DFT results

- diamond cubic Si, gold–hydrogen defect pair (Au_Si–H_i), net spin moment: 1 μB for charge +1, 2 μB for charge 0: HSE (remark: the spin is unsure; such values missed their lab check) reorganization energy in charge state +1, from the optimized geometry of charge state 0 0.09 eV, Huang–Rhys factor on the q = +1 potential energy surface, starting from the q = 0 structure 4.2, effective phonon energy ħΩ in charge state +1, along the +1/0 configuration coordinate 21 meV, reorganization energy in charge state 0, from the optimized geometry of charge state +1 0.10 eV, Huang–Rhys factor on the q = 0 potential energy surface, starting from the q = +1 structure 4.5, effective phonon energy ħΩ in charge state 0, along the +1/0 configuration coordinate 21 meV
- a-InGaZnO4 (low density, 5.53 g/cc), O atom (bonded to 2 Ga and 1 Zn; 3.16 Å from the defect) at an O vacancy (charge +2; the missing O was bonded to 1 In, 1 Ga and 2 Zn; nearest metals Ga at 2.4 Å, In at 2.5 Å, Zn at 2.5 Å, Zn at 2.8 Å and Ga at 3.2 Å): LAK on r2SCAN geometries (remark: such values missed their lab check; a learned potential made the glass) ¹⁷O NMR quadrupolar coupling parameter C_Q 5.08 MHz
- a free-standing (11-20) film of 16 cation layers cut from wurtzite (P63mc) GaN, bare: r2SCAN+rVV10 (remark: not checked against measurements) σ_surf along the 5.19 Å cell vector (tension-positive convention) -0.90 N/m, surface stress ⊥ 5.19 Å cell edge (+ tensile, − compressive) -0.85 N/m, absolute in-plane shear surface stress parallel to the 5.19 Å cell edge 0.01 N/m
- baddeleyite-type HfO2, gold interstitial, charge 0, spin 1/2, about C1 symmetry, nucleus: O with 3 Hf at 2.12 to 2.23 Å and 1 Au at 2.26 Å, 2.26 Å from the atom with the most spin: HSE (remark: this charge is never the stable one) p-orbital spin population in the atom's PAW sphere 0.160 electrons
- (101) surface of α-cristobalite SiO2 with a single-silanol density of 4.9 nm⁻², C atom (in C4H11NSi; bonded to 3 H and Si) of the adsorbed product of the step O-SiMe2(NMe2)* + H → O-SiMe(NMe2)(CH2)* + H2 (earlier: SiMe2(NMe2)2 binds at O-H and loses NMe2 as HNMe2), coverage = 0.61/nm2: PBEsol ΔSCF on r2SCAN+rVV10 geometries (remark: not checked against measurements; the product may have lower forms) carbon 1s core-level shift (CLS) vs. the C atom with 3 H and one Si as nearest neighbours in the free SiMe2(NMe2)2 molecule 0.35 eV
- the reaction Rh(acac)(cod)* → Rh(cod)* + acac* on Rh(111) precovered with 10.2 H per nm², 1.57 nm² cell, acac: acetylacetonate, cod: 1,5-cyclooctadiene: harmonic transition-state theory on RPBE//rev-vdW-DF2 (remark: any barrier to entering the layer is left out; DFT didn't follow the whole path; may be too fast, as any rise to the separated fragments isn't counted) log10 of the probability of reaction per impinging gas molecule at 300 °C, provided the layer does not block it -18.1
- peroxy linkage formed by self-trapped holes (charge state +2) in an amorphous oxide of In and Zn in the atomic ratio 1:5, localized within a few Å of a VBM O site, initially with d(O–Zn) = 1.97, 1.98, 2.09 Å and d(O–In) = 2.10 Å: HSE (remark: a learned potential made the glass; not checked against measurements, and a related check on crystals missed; one site in one model) (0/2+) level's depth below the conduction band minimum 1.40 eV, (0/2+) level relative to the valence band maximum 0.72 eV
- Ge-doped m-Hf0.5Zr0.5O2 (space group P21/c), 6.25 cat.% Ge, with uncompensated O vacancies at 3.12% of O sites, zero external stress, random alloy modelled by one Hf15Zr15Ge2O62 SQS: LDA (remark: not checked against measurements) energy relative to the polar orthorhombic Pca2_1 phase -24.8 meV per formula unit
- tetragonal WSi2 (space group I4/mmm, #139), randomly distributed Si vacancies, c = 3.2/100 per lattice site, or 5% relative to Si sites only: GGA-PBEsol typical W–W nearest-neighbor distance 3.15 angstrom, typical dNN(W→Si) 2.58 angstrom, typical Si–Si nearest-neighbor distance 2.59 angstrom
- an O vacancy near the interface of Al2O3 on GaN(0001), 3.8 Å into the amorphous Al2O3 from interface 2, the N face, (000-1), of GaN against Al2O3, at a site bonded to 4 Al: r²SCAN (remark: one site in one model; one charge is only metastable; the glass itself may hold the carrier; not converged with the cell's size; a lower structure may be missing; the same calculation in HSE06 missed its lab check) (+2/+1) charge transition level above the VBM of GaN 2.97 eV, (+2/0) charge transition level above the VBM of GaN 2.79 eV
- gaseous NiH(SiHCl2)(PF3)3: ωB97X-D3(BJ) electric dipole moment 1.46 D
- aqueous cleavage of the Si-C bond of Si(OH)3-C≡CH (a cluster model of a low-k film, as made or after a plasma) by F⁻, associative pathway, 3 additional explicit waters, etchant concentration 1 mol/L: ωB97M-V/C-PCM//B3LYP-D4 (remark: this method missed its lab check) G(reactant complex) − G(separated reactants) at 25 °C 0.0 kJ mol⁻¹, free energy of the Si–F bond-forming transition state TS1 relative to the isolated reactants at 25 °C 25.8 kJ mol⁻¹, G(first intermediate, adduct) − G(separated reactants) at 25 °C 9.6 kJ mol⁻¹, Gibbs energy of the second transition state relative to the separated reactants (Si-C breaks, 25 °C) 45.0 kJ/mol, ΔG of the second intermediate vs. separated reactants (bond broken, new group bound to the center, 25 °C) 15.9 kJ mol⁻¹, Gibbs free energy of TS3 (2 H transfers) relative to the separated reactants at 25 °C 23.8 kJ mol⁻¹
- amorphous Al2O3 with 7.2 OH per 100 Å² of surface, reaction O-H* + AlMe2(OiPr) → O-AlMe2* + iPrOH (AlMe2(OiPr) = isopropoxodimethylaluminium), in-plane cell area 1.11 nm²: HSE06-D3(BJ)//r2SCAN+rVV10 (remark: not checked against measurements; includes a surface proton's move; one patch of a glass that a learned potential made; the slab has a lower form) energy change of reaction from isolated reactants to adsorbed products -2.41 eV, E(separated products) − E(separated reactants) -1.85 eV, byproduct desorption energy, E_des 0.56 eV
- elementary step BF3* + * → BF2* + F* on Ir(211): rev-vdW-DF2 transition-state F–B bond length for the bond being broken 2.02 angstrom, magnitude of the imaginary frequency at the transition state in the rigid-slab approximation 252 cm⁻¹, transition-state net Bader charge of the adsorbate -0.39 e, ZPE difference between transition state and initial state -0.06 eV
- the aqueous conversion of [Hf(C2O4)2(H2O)4] (square antiprismatic, singlet, ligand bound by 4 carboxyl O) to [Hf(C2O4)2(H2O)3] (capped trigonal prismatic, singlet, ligand bound by 4 carboxyl O), balanced by liquid water; ligand, in any protonation state: oxalate: ωB97M-V/SMD//B3LYP-D4 with no outer waters (remark: not checked against measurements) ΔG°(25 °C) 8.0 kJ mol⁻¹
- reaction Ta((CH3)3CNH)(NH3)* → Ta((CH3)3CNH)(NH2)* + H* on N-terminated ε-TaN(10-11): r2SCAN+rVV10//rev-vdW-DF2 (remark: this method puts whole depositions too far uphill) ΔE of reaction with adsorbates at infinite separation -1.48 eV
- gaseous SnCp(OH), name: (cyclopentadienyl)(hydroxo)tin: ωB97X-D3(BJ) smallest tin–carbon internuclear separation (central atom to ligand) 2.414 angstrom, longest centre–ligand distance r_max(Sn–C) 3.069 angstrom, r(Sn-O) 2.007 angstrom, Cp(centroid)–Sn–O angle 114 deg
- Si vacancy defect near the (110) Si/SiO2 interface, Δz = 8.6 Å into Si from interface 1, site with coordination 4 (all Si): HSE (remark: one site in one model; this method missed its lab check) E(+1/0) − EV, with EV of Si 0.08 eV, (+1/0) charge transition level below the CBM of Si 1.05 eV, Fermi level above the amorphous SiO2 VBM at which charge states +1 and 0 have equal formation energy 3.63 eV, EC − Et (+1/0, a-SiO2) 3.84 eV, E(0/-1) − EV, with EV of Si 0.76 eV, (0/-1) charge transition level below the CBM of Si 0.37 eV
- Si0.5Ge0.5(100)-(2×1) with its dimer atoms each bearing one F, etch step (*Si)2GeF2 → the surface without it + GeF2(g) (GeF2 leaving; once the site has reacted with 1 F2), site with one Ge atom initially bonded to two F (1.72, 1.77 Å) and two Si (2.39, 2.40 Å), 1.22 nm² surface cell: rev-vdW-DF2//r2SCAN+rVV10 (remark: r2SCAN+rVV10 missed its lab check on desorption; one random arrangement of the alloy) reaction energy to the separated products 1.79 eV, reaction energy of the product desorption step 0.78 eV
- SiH3(NMe2) adsorbed on hydroxylated wurtzite ZnO(0001), with 5.6 bridging OH per nm², molecular adsorption, coverage 0.92 nm⁻²: ωB97M-V//r2SCAN+rVV10 (remark: not checked against measurements; the slab has an unscreened polarization field; a bond of the surface opens) E_ads (negative for stable adsorption) -1.69 eV
- BNB adsorbate on Mo(321): rev-vdW-DF2 net Bader charge of the adsorbate -1.56 e, work function shift on adsorption at 1 adsorbate per 1.11 nm² 0.10 eV, highest harmonic vibrational frequency of the adsorbate 1005 cm⁻¹
- P at the Σ5 (001) twist grain boundary in fcc Cu, substituting for Cu, 3.13 solute atoms per nm²: PBEsol + Landauer transport (remark: the same calculation in r2SCAN missed its lab check on pure metals' clean boundaries; the solute changed the boundary's structure; may not be converged) ΔγGB (specific resistance change from the clean GB) 0.349 fΩ m², RA product 0.509 fΩ m², mean electron reflectance 36.1 %, Landauer conductance per unit area 0.7088 ×10¹⁵ S/m²
- an As dangling bond (backed by one As, one Ga and one In) with added Cl near the interface of Al2O3 on As-terminated In0.5Ga0.5As(001), 0.9 Å into the In0.5Ga0.5As from interface 1, the upper As-terminated (001) face of In0.5Ga0.5As against Al2O3: HSE (remark: one site in one model) M_tot (spin) for charge state 0 0.00 μB, Cl–As bond length, the shortest bond of the Cl atom, in charge state 0 2.239 angstrom, intrinsic atomic orbital (IAO) partial charge of Cl in charge state 0 -0.18 e
- diamond(111), with one H on each top C atom, reaction C-H* + MoO2Cl2 → C-MoO2Cl* + HCl (ligand exchange on a hydrogen-ended surface), in-plane supercell area 0.88 nm²: RPBE//r2SCAN+rVV10 (remark: not checked against measurements) Ea (relative to the adsorbed state) 3.95 eV, ΔETS with reactants at infinite separation as reference 4.05 eV, activation energy of the reverse reaction starting from the adsorbed products 1.66 eV, ΔE‡_overall, largest rise from any state to a subsequent one, desorption step included 4.05 eV
- product complex (PC) for the abstraction ZrF4(g) + SiH3(g) → ZrF3(g) + SiH3F(g), 2S+1 = 2: PW6B95-D3(BJ)//ωB97X-D3(BJ) (remark: not checked against measurements) 298 K enthalpy referenced to the isolated reactants -10.7 kJ mol⁻¹
- cubic Pt (space group Fm-3m, #225), isolated [110] nanowire with a diameter of 1.72 nm, made, periodic cell containing 43 atoms: GGA-PBEsol (remark: this method missed its lab check on elements' work functions) WF 5.64 eV
- polar orthorhombic (Pca21) Hf0.5Zr0.5O2 with Sc on 6.25% of the cation sites and W on 3.12% of the cation sites, stress-free, one quasi-random Zr15Hf14Sc2WO64 cell, single domain, axis 1 the long one and 3 along the polarization as counted from fluorite: LDA (remark: not checked against measurements) piezoelectric modulus d33 -3.0 pm/V, piezoelectric modulus d31 -1.8 pm/V, piezoelectric modulus d32 -2.2 pm/V, piezoelectric modulus d15 -2.3 pm/V, piezoelectric modulus d24 8.1 pm/V, effective piezoelectric coefficient d33,f of a clamped film along c -4.33 pm/V
- the reaction B2* → 2 B* on Si-terminated PtSi(011) (axes b < a < c): optB88-vdW//rev-vdW-DF2 (remark: not checked against measurements) ΔE of reaction with adsorbates at infinite separation 0.68 eV
- elementary step CH2* + * → CH* + H* on Ru(0001): optB88-vdW//rev-vdW-DF2 (remark: not checked against measurements) ΔE of reaction with adsorbates at infinite separation -0.57 eV
- Co cluster with 6 atoms on Ti(0001), lowest-energy isomer identified, without surface reaction: r2SCAN+rVV10 (remark: this method missed its lab check; a larger cell may hold a lower, longer shape; the slab's magnetism may be an artefact; its magnetic state differs between methods; the reference is hcp Co, though this method puts fcc lower) E_form per atom (vs. bulk metal) 0.37 eV
- cubic AuAl2 (space group Fm-3m, #225), fluorite structure, (001)[100] shear, other stress components relaxed: r²SCAN (remark: the structure may change to another form before the highest stress) change in volume when sheared to 26.2% strain -3.0 %, change in volume when sheared to 28% strain -3.2 %
- electron-impact fragmentation of GaHCl gas into the cation GaCl⁺ and the atomic anion H⁻: CCSD(T)//ωB97X-D3(BJ) (remark: not checked against measurements) thermodynamic threshold (T = 0 K) 10.15 eV